{"formula": "BaCaTiNbO₆", "sg": "Pmmm", "xc": "MACE-MPA-0 (machine-learned potential)", "remark": "doubtful: the cell and its end members may not have kept one structure", "enthalpy of mixing ΔH_mix from the P4/mmm end members Ba₂TiNbO₆ and Ca₂TiNbO₆ [meV/atom]": 8.039}